compound, case, theory, remark, result
elementary step CH3F* + * → CH3* + F* on Rh(111), -, harmonic transition-state theory on r²SCAN+rVV10//rev-vdW-DF2, "the same calculation in rev-vdW-DF2 missed its lab check on barriers; only an estimate, as no saddle converged; the slab's lower magnetic state isn't used", "log10 of the forward rate constant in s⁻¹ (200 °C) 2.8; log10 of the forward rate constant in s⁻¹ (300 °C) 4.3; log10 of the forward rate constant in s⁻¹ (400 °C) 5.3; log10 of the backward rate constant in s⁻¹ (300 °C, per site at unit coverages) -1.5; log10 of the reaction probability per collision from the gas (300 °C) -7.1"
reaction cyclo[CH(SiH2)CHCHCHCH]* → (Cp)* + SiH2* on Si-terminated CoSi2(111), -, harmonic transition-state theory on optB88-vdW//rev-vdW-DF2, the same calculation in rev-vdW-DF2 missed its lab check on barriers, "log10 of the forward rate constant in s⁻¹ (200 °C) 9.7; log10 of the forward rate constant in s⁻¹ (300 °C) 10.2; log10 of the forward rate constant in s⁻¹ (400 °C) 10.6; log10 of the backward rate constant in s⁻¹ (300 °C, per site at unit coverages) 8.2"
splitting of CHCHC* into CHC* and CH* on the tetragonal MoSi2(112) surface with silicon as the outermost layer, -, harmonic transition-state theory on rev-vdW-DF2, this method missed its lab check on barriers; a much lower path may exist, log10 of the forward rate constant in s⁻¹ (200 °C) -11.3; log10 of the forward rate constant in s⁻¹ (300 °C) -7.0; log10 of the forward rate constant in s⁻¹ (400 °C) -4.0
adsorbate reaction SiCl* + H* ⟶ HCl* + Si* on the (0001) surface of ruthenium, -, harmonic transition-state theory on RPBE//rev-vdW-DF2, "probably too high; only an estimate, as no saddle converged", "log10 of the forward rate constant in s⁻¹ (200 °C, per site at unit coverages) -6.2; log10 of the forward rate constant in s⁻¹ (300 °C, per site at unit coverages) -2.4; log10 of the forward rate constant in s⁻¹ (400 °C, per site at unit coverages) 0.2; log10 of the backward rate constant in s⁻¹ (300 °C, per site at unit coverages) 12.8"
elementary step CCHCHCO* + * → CCCHCO* + H* on Mo(110), -, harmonic transition-state theory on r²SCAN+rVV10//rev-vdW-DF2, the same calculation in rev-vdW-DF2 missed its lab check on barriers, "log10 of the forward rate constant in s⁻¹ (200 °C) 3.1; log10 of the forward rate constant in s⁻¹ (300 °C) 4.9; log10 of the forward rate constant in s⁻¹ (400 °C) 6.2; log10 of the backward rate constant in s⁻¹ (300 °C, per site at unit coverages) 3.5"
"H atom transfer from adsorbed CH3C(CH3)N to the Si-terminated Mo3Si(110) surface, leaving CH3C(CH2)N*", -, harmonic transition-state theory on RPBE//rev-vdW-DF2, -, "log10 of the forward rate constant in s⁻¹ (200 °C) 0.5; log10 of the forward rate constant in s⁻¹ (300 °C) 2.5; log10 of the forward rate constant in s⁻¹ (400 °C) 3.9; log10 of the backward rate constant in s⁻¹ (300 °C, per site at unit coverages) 8.7"
CH3CHC* → CH2CHC* + H* on Ni/Si-terminated NiSi(111), -, harmonic transition-state theory on r²SCAN+rVV10//rev-vdW-DF2, the same calculation in rev-vdW-DF2 missed its lab check on barriers, "log10 of the forward rate constant in s⁻¹ (200 °C) 0.5; log10 of the forward rate constant in s⁻¹ (300 °C) 2.7; log10 of the forward rate constant in s⁻¹ (400 °C) 4.3; log10 of the backward rate constant in s⁻¹ (300 °C, per site at unit coverages) 1.1"
reaction Sc(cyclo[CCHCHCHCH])Cp2* → ScCp2* + cyclo[CCHCHCHCH]* on Al/Sc-terminated Al3Sc(111), -, harmonic transition-state theory on RPBE//rev-vdW-DF2, the surface itself rearranges, "log10 of the forward rate constant in s⁻¹ (200 °C) 5.6; log10 of the forward rate constant in s⁻¹ (300 °C) 6.8; log10 of the forward rate constant in s⁻¹ (400 °C) 7.6; log10 of the backward rate constant in s⁻¹ (300 °C, per site at unit coverages) 7.3"
the reaction CH3Cl* → CH3* + Cl* on Si-terminated C49-TiSi2(021) (axes a < c < b), -, harmonic transition-state theory on optB88-vdW//rev-vdW-DF2, the same calculation in rev-vdW-DF2 missed its lab check on barriers, "log10 of the forward rate constant in s⁻¹ (200 °C) 8.3; log10 of the forward rate constant in s⁻¹ (300 °C) 9.0; log10 of the forward rate constant in s⁻¹ (400 °C) 9.5; log10 of the backward rate constant in s⁻¹ (300 °C, per site at unit coverages) -8.8; log10 of the reaction probability per collision from the gas (300 °C) -2.6"
the reaction SiHCH3* → SiCH3* + H* on Ru/Si-terminated CsCl-type RuSi(110), -, harmonic transition-state theory on rev-vdW-DF2, this method missed its lab check on barriers, "log10 of the forward rate constant in s⁻¹ (200 °C) 10.5; log10 of the forward rate constant in s⁻¹ (300 °C) 11.1; log10 of the forward rate constant in s⁻¹ (400 °C) 11.6; log10 of the backward rate constant in s⁻¹ (300 °C, per site at unit coverages) 10.4"
reaction Rh(C2H4)(Cp)* → Rh(C2H4)* + (Cp)* on Si-terminated MnP-type RhSi(011) (axes b < a < c), -, harmonic transition-state theory on rev-vdW-DF2, "this method missed its lab check on barriers; the barrier may be far too high, as the path may not begin at the reactant's lowest pose; DFT didn't follow the whole path", "log10 of the forward rate constant in s⁻¹ (200 °C) 7.0; log10 of the forward rate constant in s⁻¹ (300 °C) 7.9; log10 of the forward rate constant in s⁻¹ (400 °C) 8.6; log10 of the backward rate constant in s⁻¹ (300 °C, per site at unit coverages) 7.4"
elementary step Al(CH3)Cl2* → AlCl2* + CH3* on IrAl(110) with mixed Al/Ir termination, -, harmonic transition-state theory on RPBE//rev-vdW-DF2, "an earlier saddle may be higher; only an estimate, as no saddle converged", "log10 of the forward rate constant in s⁻¹ (200 °C) 10.6; log10 of the forward rate constant in s⁻¹ (300 °C) 10.9; log10 of the forward rate constant in s⁻¹ (400 °C) 11.1; log10 of the backward rate constant in s⁻¹ (300 °C, per site at unit coverages) 8.1; log10 of the reaction probability per collision from the gas (300 °C) 0.0"
process Ti(NH)Br4(a) → Ti(HBr)NBr3(a) at the N/Ti-terminated TiN(100) surface, -, harmonic transition-state theory on optB88-vdW//rev-vdW-DF2, the same calculation in rev-vdW-DF2 missed its lab check on barriers; no saddle was found on the path, log10 of the forward rate constant in s⁻¹ (200 °C) -0.3; log10 of the forward rate constant in s⁻¹ (300 °C) 2.2; log10 of the forward rate constant in s⁻¹ (400 °C) 4.1
dissociation of adsorbed NO into adsorbed N and O on Si-terminated NiSi2(111), -, harmonic transition-state theory on r²SCAN+rVV10//rev-vdW-DF2, the same calculation in rev-vdW-DF2 missed its lab check on barriers; the surface itself rearranges, log10 of the forward rate constant in s⁻¹ (200 °C) 9.6; log10 of the forward rate constant in s⁻¹ (300 °C) 10.3; log10 of the forward rate constant in s⁻¹ (400 °C) 10.8
elementary step CHC(O)CCO* + * → CHC(C)O* + CO* on Ir(211), -, harmonic transition-state theory on optB88-vdW//rev-vdW-DF2, the same calculation in rev-vdW-DF2 missed its lab check on barriers, "log10 of the forward rate constant in s⁻¹ (200 °C) 8.8; log10 of the forward rate constant in s⁻¹ (300 °C) 9.6; log10 of the forward rate constant in s⁻¹ (400 °C) 10.2; log10 of the backward rate constant in s⁻¹ (300 °C, per site at unit coverages) -6.6"
reaction Al(N(CH3)2)2(acac)* → Al(N(CH3)2)(acac)* + N(CH3)2* on Al-terminated θ-CuAl2(001), acac: acetylacetonate, harmonic transition-state theory on r²SCAN+rVV10//rev-vdW-DF2, the same calculation in rev-vdW-DF2 missed its lab check on barriers, "log10 of the forward rate constant in s⁻¹ (200 °C) -1.6; log10 of the forward rate constant in s⁻¹ (300 °C) 1.1; log10 of the forward rate constant in s⁻¹ (400 °C) 2.9; log10 of the backward rate constant in s⁻¹ (300 °C, per site at unit coverages) 0.6; log10 of the reaction probability per collision from the gas (300 °C) 0.0"
conversion of N2H4* and Cl* to NH2NH* and HCl* on the mixed Mo–N termination of β-Mo2N(001), -, harmonic transition-state theory on optB88-vdW//rev-vdW-DF2, "the same calculation in rev-vdW-DF2 missed its lab check on barriers; a lower minimum lies just before the saddle; no saddle, and the path may rise further", "log10 of the forward rate constant in s⁻¹ (200 °C, per site at unit coverages) -0.5; log10 of the forward rate constant in s⁻¹ (300 °C, per site at unit coverages) 2.1; log10 of the forward rate constant in s⁻¹ (400 °C, per site at unit coverages) 3.9"
the reaction SiHI* → SiI* + H* on Si-terminated NbSi2(10-12), -, harmonic transition-state theory on RPBE//rev-vdW-DF2, -, log10 of the forward rate constant in s⁻¹ (200 °C) 13.0; log10 of the forward rate constant in s⁻¹ (300 °C) 13.1; log10 of the forward rate constant in s⁻¹ (400 °C) 13.1
reaction SiCl2N(CH3)2* → N(CH3)2* + SiCl2* on Si-terminated IrSi(011) (axes b < a < c), -, harmonic transition-state theory on optB88-vdW//rev-vdW-DF2, the same calculation in rev-vdW-DF2 missed its lab check on barriers, "log10 of the forward rate constant in s⁻¹ (200 °C) 8.3; log10 of the forward rate constant in s⁻¹ (300 °C) 9.2; log10 of the forward rate constant in s⁻¹ (400 °C) 9.8; log10 of the backward rate constant in s⁻¹ (300 °C, per site at unit coverages) 8.7"
the reaction cyclo[CCCCHCHCH]* → CCHCHCHCC* on Si-terminated tetragonal WSi2(112), -, harmonic transition-state theory on r²SCAN+rVV10//rev-vdW-DF2, "the same calculation in rev-vdW-DF2 missed its lab check on barriers; the barrier may be too low, as DFT didn't follow the whole path", log10 of the forward rate constant in s⁻¹ (200 °C) -18.4; log10 of the forward rate constant in s⁻¹ (300 °C) -12.8; log10 of the forward rate constant in s⁻¹ (400 °C) -8.8; log10 of the backward rate constant in s⁻¹ (300 °C) -5.8
the reaction Al(C2H5)3* → Al(C2H5)2* + C2H5* on Al/Ni-terminated NiAl(110) precovered with 3.0 (Cp) per nm², 1.64 nm² cell, harmonic transition-state theory on optB88-vdW//rev-vdW-DF2, "the same calculation in rev-vdW-DF2 missed its lab check on clean surfaces' barriers; may be too fast, as any rise to the separated fragments isn't counted", "log10 of the forward rate constant in s⁻¹ (200 °C) -4.5; log10 of the forward rate constant in s⁻¹ (300 °C) -1.9; log10 of the forward rate constant in s⁻¹ (400 °C) 0.0; log10 of the reaction probability per collision from the gas (300 °C, if the layer doesn't block it) -10.7"
cyclo[CH2CHCHCHCHCHCHCH]* → cyclo[CCHCH2CHCHCHCHCH]* + H* on Cu(111), -, harmonic transition-state theory on optB88-vdW//rev-vdW-DF2, the same calculation in rev-vdW-DF2 missed its lab check on barriers, "log10 of the forward rate constant in s⁻¹ (200 °C) -1.6; log10 of the forward rate constant in s⁻¹ (300 °C) 1.1; log10 of the forward rate constant in s⁻¹ (400 °C) 2.9; log10 of the backward rate constant in s⁻¹ (300 °C, per site at unit coverages) 7.7"
the reaction Ta(N(CH3)2)* + H* → Ta* + HN(CH3)2* on Al-terminated Al3Ta(110), -, harmonic transition-state theory on RPBE//rev-vdW-DF2, "the saddle is only one stage's, and another may be higher; DFT didn't follow the whole path", "log10 of the forward rate constant in s⁻¹ (200 °C, per site at unit coverages) -2.9; log10 of the forward rate constant in s⁻¹ (300 °C, per site at unit coverages) -0.2; log10 of the forward rate constant in s⁻¹ (400 °C, per site at unit coverages) 1.6; log10 of the backward rate constant in s⁻¹ (300 °C, per site at unit coverages) 7.3"
Rh(C2H5)(PF3)2* + H* -> Rh(PF3)2* + C2H6* on Al/Rh-terminated RhAl (110), -, harmonic transition-state theory on RPBE//rev-vdW-DF2, -, "log10 of the forward rate constant in s⁻¹ (200 °C, per site at unit coverages) 9.2; log10 of the forward rate constant in s⁻¹ (300 °C, per site at unit coverages) 9.9; log10 of the forward rate constant in s⁻¹ (400 °C, per site at unit coverages) 10.3; log10 of the backward rate constant in s⁻¹ (300 °C, per site at unit coverages) -1.0"
C2H6* → 2 CH3* on Al-terminated Al3Ti(110), -, harmonic transition-state theory on RPBE//rev-vdW-DF2, -, "log10 of the forward rate constant in s⁻¹ (200 °C) -17.9; log10 of the forward rate constant in s⁻¹ (300 °C) -12.7; log10 of the forward rate constant in s⁻¹ (400 °C) -9.1; log10 of the backward rate constant in s⁻¹ (300 °C, per site at unit coverages) -8.6; log10 of the reaction probability per collision from the gas (300 °C) -27.3"
formation of cyclo[CCCH2CCHCHCHCH]* and H* from cyclo[CCH2CCHCHCHCHCH]* on the Si termination of PtSi(011) (lattice constants b < a < c), -, harmonic transition-state theory on rev-vdW-DF2, this method missed its lab check on barriers, "log10 of the forward rate constant in s⁻¹ (200 °C) 1.2; log10 of the forward rate constant in s⁻¹ (300 °C) 3.3; log10 of the forward rate constant in s⁻¹ (400 °C) 4.7; log10 of the backward rate constant in s⁻¹ (300 °C, per site at unit coverages) 6.7"
elementary step CH3CN* + * → CH2CN* + H* on Ni(111), -, harmonic transition-state theory on RPBE//rev-vdW-DF2, -, "log10 of the forward rate constant in s⁻¹ (200 °C) 2.6; log10 of the forward rate constant in s⁻¹ (300 °C) 4.4; log10 of the forward rate constant in s⁻¹ (400 °C) 5.7; log10 of the backward rate constant in s⁻¹ (300 °C, per site at unit coverages) 7.9; log10 of the reaction probability per collision from the gas (300 °C) -8.0"
reaction Co(Cp)* + H* → Co* + CpH* on Co/Si-terminated CoSi(100), -, harmonic transition-state theory on r²SCAN+rVV10//rev-vdW-DF2, "the same calculation in rev-vdW-DF2 missed its lab check on barriers; the energy of spin polarization is rev-vdW-DF2's; may be too high, as its change with spin is borrowed; the saddle is only one stage's, and another may be higher; DFT didn't follow the whole path; the slab's lower magnetic state isn't used", "log10 of the forward rate constant in s⁻¹ (200 °C, per site at unit coverages) -24.3; log10 of the forward rate constant in s⁻¹ (300 °C, per site at unit coverages) -18.0; log10 of the forward rate constant in s⁻¹ (400 °C, per site at unit coverages) -13.6; log10 of the backward rate constant in s⁻¹ (300 °C, per site at unit coverages) -0.7"
surface reaction TiBr4* + AlH3* → AlH3Br* + TiBr3* on the Al-terminated γ-TiAl(110) surface, -, harmonic transition-state theory on r²SCAN+rVV10//rev-vdW-DF2, "the same calculation in rev-vdW-DF2 missed its lab check on barriers; a lower path, on which other bonds change too, may exist; the slab's lower magnetic state isn't used", "log10 of the forward rate constant in s⁻¹ (200 °C, per site at unit coverages) 0.8; log10 of the forward rate constant in s⁻¹ (300 °C, per site at unit coverages) 3.0; log10 of the forward rate constant in s⁻¹ (400 °C, per site at unit coverages) 4.5"